According to r2SCAN meta-GGA, monoclinic InMo3O6 (Cm) has a net magnetic moment of 0.00 μB per atom.